ωB97X-D3(BJ) run on gaseous BCl3, name: boron trichloride finished: zero-point energy = 0.212 eV
ωB97X-D3(BJ) run on gaseous SbI2⁻, triplet, anion of: antimony diiodide (remark: a ground state's spin is unsure) finished: zero-point energy = 0.017 eV
ωB97X-D3(BJ) run on gaseous IrCl3Br⁻, triplet, anion of: bromotrichloroiridium finished: zero-point energy = 0.120 eV, lowest harmonic wavenumber = 20 cm-1, highest harmonic wavenumber = 367 cm-1
ωB97X-D3(BJ) run on gaseous GaHFCl⁻, doublet, anion of: chlorofluorohydridogallium finished: zero-point energy = 0.236 eV
ωB97X-D3(BJ) run on gaseous SiMe2Cl2, name: dichlorodimethylsilane finished: zero-point energy = 2.127 eV
ωB97X-D3(BJ) run on gaseous RhH(PF3)2, name: hydridobis(trifluorophosphine)rhodium finished: zero-point energy = 0.782 eV
ωB97X-D3(BJ) run on gaseous BMe(PH3)⁺, doublet, rearranged, cation of: methyl(phosphine)boron (remark: a structure keeps a stray imaginary mode) finished: zero-point energy = 1.765 eV
ωB97X-D3(BJ) run on gaseous SiMe(NMe2)3⁺, doublet, cation of: tris(dimethylamino)(methyl)silane finished: zero-point energy = 7.819 eV
ωB97X-D3(BJ) run on gaseous WCl5(NCMe)⁻, triplet, anion of: (acetonitrile)pentachlorotungsten finished: zero-point energy = 1.457 eV
ωB97X-D3(BJ) run on gaseous Pb(OH)3, name: trihydroxolead finished: zero-point energy = 1.025 eV, lowest harmonic wavenumber = 84 cm-1, highest harmonic wavenumber = 3848 cm-1
ωB97X-D3(BJ) run on gaseous TiCl(NH2)3⁻, doublet, anion of: triamidochlorotitanium finished: zero-point energy = 2.005 eV
ωB97X-D3(BJ) run on gaseous Ru(O2CH)2, name: bis(formato)ruthenium finished: zero-point energy = 1.327 eV
ωB97X-D3(BJ) run on gaseous IrCp(thf), name: (cyclopentadienyl)(tetrahydrofuran)iridium (remark: a ground state's spin is unsure) finished: zero-point energy = 5.538 eV
ωB97X-D3(BJ) run on gaseous W(iPr)F5⁺, doublet, in loosely held pieces, cation of: pentafluoro(isopropyl)tungsten (remark: DFT may falsely share the charge between the ion's pieces) finished: zero-point energy = 2.886 eV
ωB97X-D3(BJ) run on gaseous Si(NMe2)2(OH)⁺, singlet, cation of: bis(dimethylamido)(hydroxo)silicon finished: zero-point energy = 4.998 eV
ωB97X-D3(BJ) run on gaseous Ir(Me-amd)(cod)⁺, doublet, cation of: (1,5-cyclooctadiene)(N,N'-dimethylacetamidinato)iridium finished: zero-point energy = 8.656 eV